Compound; Space group; System; Method; Remark; a_iso(⁷³Ge) [MHz]; ⁷³Ge dipolar hyperfine constant T (A∥ = a_iso + 2T) [MHz]
zinc-blende SiGe; F-43m, cubic; interstitial fluorine atom, an ordered alloy, charge 0, spin 1/2, about Cs symmetry, nucleus: Ge with 4 Si at 2.38 to 2.41 Å, 3.27 Å from the atom with the most spin, mean of 2 alike; hybrid DFT (HSE06); "this charge is never the stable one; the isotropic part lacks core polarization"; -16.1; 0.29